DFT results

Calculations on Hg(NH2)Br (space group Pmma, no. 51) with rev-vdW-DF2 yield a V/N of 16.7 Å³/atom.

With the bands' velocities (r2SCAN, with PBEsol's spin-orbit correction), we obtain for the Ta-Re compound Ta3Re (space group Immm, no. 71) (spin-orbit: if heavy) a plasma frequency (r2SCAN, with any SOC correction) of 5.92 eV.

Calculations on pilsenite (Bi4Te3) with r2SCAN+D4 yield a formation enthalpy of -0.20 eV per atom.

Calculations on AsS2 (space group P-3m1, no. 164) (spin-orbit: if heavy) with r2SCAN with the coupling to phonons yield a linear specific heat coefficient γel (r2SCAN, incl. any SOC correction) of 6.30 mJ/(mol K²).

With Boltzmann equation in the hybrid HSE06, we obtain for GaCrO3 (space group R3c) (temperature: 300) (remark: without scattering by spins) a mean phonon thermal conductivity at 300 K from Boltzmann transport with the HSE06 hybrid functional of 18.46 W m⁻¹ K⁻¹, a lowest principal lattice thermal conductivity κ_lat at T = 300 K with the HSE06 hybrid functional of 17.6 W m⁻¹ K⁻¹ and a max-to-min anisotropy ratio of the phonon thermal conductivity at 300 K from HSE06 BTE calculations of 1.15.

Calculations on Ba4Sr4PbFe4Hf2O16Br6 (space group Pmna, no. 53) with r2SCAN+U yield a maximum on-site magnetic moment of 3.82 μ_B, a μ0M of 0.00 T and an energy of the lowest non-ferromagnetic order relative to the ferromagnetic state of -167 meV per magnetic atom.

Calculations on HfBeSi (hafnium beryllium silicide) (space group P6_3/mmc, no. 194) with phonons alone in r2SCAN, at 300 K yield a r2SCAN electron mean free path at 300 K of 33.4 nm.

With r²SCAN, we obtain for V3O4 (vanadium oxide) (space group Fd-3m, no. 227) a G of 60 GPa and a Young's modulus of elasticity of 164 GPa.